Mg4Zn3O7 (No. 44), N substitutional on O (site 4 of 7), x_N = 14.3% by vdW-DF2 (remark: doubtful) => M_tot per cell 0.333 μ_B, largest single-site spin moment (m_max) 0.182 μ_B